DFT results

DFT-PBEsol gives InAlGa2P3As (Pm) a mean atomic volume of 22.1 Å3/atom.

SevenNet-0 (machine-learned potential) gives Cu₂SnGeAs₄ (I-4) a mean atomic volume of 23.6 Å3/atom.